First-principles data

crystal; symmetry; functional; average volume per atom [A^3/atom]
Al3As2Sb; P3m1; LDA; 24
AuInTe2; P1; LDA; 29